## SnSiTe3 [C2/m]
r2SCAN+rVV10 results
field gradient Vzz (Sn): 10.4 ×10²¹ V/m²
field gradient's asymmetry (Sn): 0.92
field gradient Vzz (Si): -1.19 ×10²¹ V/m²
field gradient's asymmetry (Si): 0.96

## MgAu4Zn2In [R-3m, rhombohedral]
DFT-r2SCAN results
mean Bader charge (Mg): 1.64 e
mean Bader charge (Au): -0.88 e
mean Bader charge (Zn): 0.54 e
mean Bader charge (In): 0.80 e

## In2SiF6 [Fmmm, orthorhombic]
r2SCAN+rVV10 results
bulk over shear modulus: 2.58
longitudinal sound speed: 2.61 km/s
transverse sound speed: 1.32 km/s
mean sound speed: 1.48 km/s
Debye temperature: 176 K
minimum lattice thermal conductivity: 0.46 W/(m K)

## Tl4HoTm3S8 [R-3m, rhombohedral]
r2SCAN+rVV10 results
volume: 25.0 Å³ per atom

## Ti3Ru2Pd [P4/mmm, tetragonal]
DFT-r2SCAN results
nearest neighbours (Ti–Ru): 2.64 Å
nearest neighbours (Ti–Pd): 2.74 Å

## Pd6GaAl5 [Immm, orthorhombic]
DFT-r2SCAN results
absorption of a small sphere in water (400 to 700 nm): 35 μm²/μm³
absorption of a small sphere in water (700 to 1350 nm): 1.0 μm²/μm³

## La2Cu4GaAl [P-3m1, trigonal]
DFT-r2SCAN results
elastic constant (C11): 152 GPa
elastic constant (C12): 63.0 GPa
elastic constant (C13): 47.4 GPa
elastic constant (C33): 108 GPa
elastic constant (C44): 4.5 GPa
elastic constant (C14): 0.5 GPa

## Cu2Mn2O7 [C2/c, monoclinic]
r2SCAN+U results
distance to the next valence band of its spin: 0.00 eV

## C14H13NO4S [P-1, triclinic]
r2SCAN+rVV10 results
electrons per atom (filled shells, C 2p): 2.8
band centre from the valence band top (filled shells, C 2p): -4.47 eV
electrons per atom (filled shells, H 1s): 0.7
band centre from the valence band top (filled shells, H 1s): -5.57 eV
electrons per atom (filled shells, O 2p): 4.7
band centre from the valence band top (filled shells, O 2p): -3.69 eV

## Tl2Ba2Ca3Cu4O12 (Tl-2234)
DFT-r2SCAN results
energy of formation: -1.81 eV per atom

## SrAs3 [C2/m, monoclinic]
r2SCAN+rVV10 results
hole mass (along b): 0.19 m_e
hole mass (at 3° from the normal to the ab plane): 1.0 m_e
hole mass (at 3° from a): 6.6 m_e

## SrCa2ScSe4 [P2/m]
r2SCAN+rVV10 results
resistivity times mean free path along worst axis: 34.6 ×10⁻¹⁶ Ω m²